{"formula": "Al₇Ga₅", "sg": "C2/m", "xc": "r2SCAN", "bandwidth of hyperbolic dispersion [eV]": 0.00, "mean ε2 over 800–2500 nm (interband only, no Drude term)": 119}
{"formula": "Ga₆PdSr", "sg": "P4/mmm", "xc": "r2SCAN", "bandwidth of hyperbolic dispersion [eV]": 0.00, "mean ε2 over 800–2500 nm (interband only, no Drude term)": 34}